| compound | system | functional | remark | result |
|---|---|---|---|---|
| the gas-phase dissociative ionization e⁻ + Ir(O)H2 → IrH2⁺ + O + 2 e⁻ | - | r2SCAN-D4//ωB97X-D3(BJ) | not checked against measurements | 0 K thermochemical threshold energy 13.76 eV |
| (100)-oriented Si$_{0.5}$Ge$_{0.5}$ with a bare surface (tilted dimers, p(2×2) superstructure) | surface Si atom (bonded to Si and 2 Ge; 0.9 Å below the surface's top heavy atom; one of 2 alike) | r2SCAN ΔSCF on r2SCAN+rVV10 geometries | one random arrangement of the alloy | initial-state term of ΔE$_{B}$(Si 2p3/2) relative to the substrate line 0.43 eV |
| amorphous 1:1:2 indium-gallium-zinc oxide | O atom (neighbours Zn at 1.95 Å (which has 4 O), Zn at 1.99 Å (4 O), In at 2.18 Å (5 O), In at 2.40 Å (5 O); 2.5 Å from the defect) at interstitial H (charge 0; as H on metal; nearest metals Zn at 1.7 Å, Zn at 1.7 Å, Ga at 2.7 Å, Zn at 3.1 Å and In at 3.2 Å) | LAK on r2SCAN geometries | a learned potential made the glass; the structure isn't a minimum in HSE06; this form is never the stable one in HSE06 | spin-up minus spin-down s-electron count in the atomic PAW sphere 0.003 electrons; α minus β p-electron population in the atom's PAW sphere 0.093 electrons |
| slab model of the orthorhombic Pca21 ZrO$_{2}$ (101) surface (free-standing, 4 cation layers) | P along c, adsorption of 1 OH⁻ on the P+ surface and 1 H⁺ on the P− surface per 37 Å² | r2SCAN+rVV10 | not checked against measurements | out-of-plane distance between metal-ion layers 1 and 2, numbered from the positively poled face 1.616 angstrom; out-of-plane distance between metal-ion layers 2 and 3, numbered from the positively poled face 1.954 angstrom; out-of-plane distance between metal-ion layers 3 and 4, numbered from the positively poled face 1.606 angstrom |